ωB97M-V/SMD//B3LYP-D4 gives the wet-etch step in which aqueous HF₂⁻ and NH₄⁺ together break the Si-O bond of the SiO₂ model Si(OSiH₃)₂(OH)-OH (3 additional explicit water molecules, 1 M preassociated etchant, associative pathway) (remark: this method missed its lab check) a TS3 electronic energy (Si-O bond breaks, vs. free reactants) of -44.8 kJ/mol and an E_elec(PC) rel. to isolated reactants of -58.0 kJ/mol.
ωB97M-V/SMD//B3LYP-D4 predicts that the aqueous reaction of OH⁻ and N(CH₃)₄⁺ with Si(NHSiH₃)(NH₂)₂-NH₂ (a model cluster for Si3N4) that breaks the Si–N bond (3 additional explicit water molecules, 1 M preassociated etchant, associative pathway) (remark: this method missed its lab check) has a TS3 electronic energy (Si-N bond breaks, vs. free reactants) of -50.6 kJ/mol and an E_elec(PC) rel. to isolated reactants of -108.2 kJ/mol.